Computed values

Within PBEsol on HSE06 geometries, cobalt incorporated on the magnesium sublattice in magnesium oxide MgO (space group Fm-3m) (charge 0, spin 3/2, about D2h symmetry, nucleus: Mg with 6 O at 2.09 to 2.10 Å, 4.21 Å from the atom with the most spin, mean of 6 alike) (remark: a mean over unlike nuclei or directions; another electronic state than HSE06's) is found to have a quadrupole coupling eQVzz/h of ²⁵Mg of -0.20 MHz and a net spin on the atom (in its Voronoi cell) of 0.005 electrons.